Computed values

compound & system & theory & remark & result \\
\hline
pseudomorphic Al₀.₂₅Ga₀.₇₅N layer on a GaN(0001) substrate & N atom (bonded to 1 Al at 1.90 Å and 3 Ga at 1.95 to 2.00 Å; 3.1 Å from the defect's centre; 6.1 Å into the Al0.25Ga0.75N from the interface at the Ga face (0001) of GaN) at an N vacancy (charge 0; spin moment 1 μB; 6.1 Å into the Al0.25Ga0.75N from the interface at the Ga face (0001) of GaN) in a stack & HSE06 ΔSCF & atoms' shifts narrowly missed their lab check; one small model of the interface; the alloy is an ordered stand-in; the mean of any spin-split line & core-level N 1s binding-energy shift (relative to the same atom without the defect) 0.00 eV \\
gas-phase reaction Hf(N(CH3)2)3Cp + Si(NH2)4 → Hf(N(CH3)2)3(NH2) + Si(NH2)3(cyclo[CHCHCHCHCH]) & second reactant: a molecular model of an amino group; surface modeled: silicon nitride & ωB97M-V//ωB97X-D3(BJ) & another of the model's groups binds in the highest saddle, which may lie too low & Eckart tunneling factor at the highest transition state (100 °C) 1; Eckart tunneling factor at the highest transition state (200 °C) 1; Eckart tunneling factor at the highest transition state (300 °C) 1; Eckart tunneling factor at the highest transition state (400 °C) 1 \\
clean Cu(100) surface & O atom (in CO; bonded to C) of the adsorbed product of the step CoCp(CO)2 → Co(C5H5)(CO)* + CO*, coverage 0.99 per nm² & PBEsol ΔSCF on r2SCAN+rVV10 geometries & not checked against measurements; the product may have lower forms & core-level O 1s binding-energy shift (relative to O bonded to C in gaseous CoCp(CO)2, after adding the adsorbate-free surface's work function) -3.17 eV \\
zinc blende Zn0.67Mg0.33O with Si on 2.08% of the cation sites and compensating vacancies on 2.08% of the cation sites & stress-free, one quasi-random Zn30Mg16SiO48 cell & LDA & the same calculation in HSE06 missed its lab check & calculated band gap (counting any defect levels) 1.2 eV \\
NH₃ adsorbed on Mo(321) with an I precoverage of 6.3 nm⁻² & 1.11 nm² cell & RPBE//rev-vdW-DF2 & the same calculation in rev-vdW-DF2 missed its lab check on clean surfaces & adsorption energy (negative if bound) -0.46 eV; change in adsorption energy from the clean surface (positive if weaker) 0.30 eV \\
bilayer of PtSSe (S-Pt-Se from the bottom) midway between AbC AcB and AbC BaC stacking & sites lettered from the bottom, anions in capitals & HSE06-D3(BJ) on r2SCAN+rVV10 geometries & not checked against measurements & electrostatic potential step (vacuum above minus below) 1414.9 mV \\
hydroxylated (-111) face of monoclinic-phase ZrO₂ bearing 4.5 bridging OH groups per square nanometer & C atom (bonded to H, 2 C and Ru; one of 4 alike) of intact adsorbed tricarbonyl(1,3-cyclohexadiene)ruthenium, coverage 0.75 per nm² & HSE06 ΔSCF on r2SCAN+rVV10 geometries & its lab check passed, but had no case like this & core-level C 1s binding energy (from the vacuum level of the adsorbate-free surface, calibrated to one measured line) 289.70 eV \\
cubic Y₂O₃ & nitrogen-silicon pair (N_O–Si_Y), charge -1, spin 1/2, on the Y site with 6 O at a mean 2.28 Å, about C1 symmetry, nucleus: O with 1 Si at 1.69 Å and 3 Y at 2.50 to 2.78 Å, 2.62 Å from the atom with the most spin & r2SCAN on HSE06 geometries & this charge is never the stable one; in a test radical the isotropic part was over 25% off the all-electron value & isotropic ¹⁷O hyperfine coupling a -34.7 MHz; axial ¹⁷O hyperfine coupling b (A∥ = a + 2b) -2.21 MHz \\